Formula	Space group	Functional	Bulk modulus K [GPa]
monoclinic NiAl3O5	P2/m, #10	r²SCAN+U	158